Calculated properties

With DFT-r2SCAN, we obtain for barium scandium oxide (Ba2Sc2O5) [Ima2] (temperature: 300) a lattice thermal conductivity in its best direction at 300 K by the Boltzmann equation in r2SCAN of 3.83 W/(m K), a mean lattice thermal conductivity with one isotope of each element at 300 K by the Boltzmann equation in r2SCAN of 3.19 W/(m K), a share of the heat-carrying phonons' scattering that is by four-phonon collisions at 300 K by the Boltzmann equation in r2SCAN of 9.4 %, a free path beyond which half of the heat is carried at 300 K by the Boltzmann equation in r2SCAN of 47.6 nm, a lattice thermal conductivity along a at 300 K by the Boltzmann equation in r2SCAN of 2.70 W/(m K) and a lattice thermal conductivity along b at 300 K by the Boltzmann equation in r2SCAN of 3.02 W/(m K).

Calculations on CsLuCdTe3 [Cmcm] with r²SCAN+rVV10 yield a lattice thermal conductivity in its best direction at 300 K by the Boltzmann equation in r2SCAN of 1.65 W/(m K).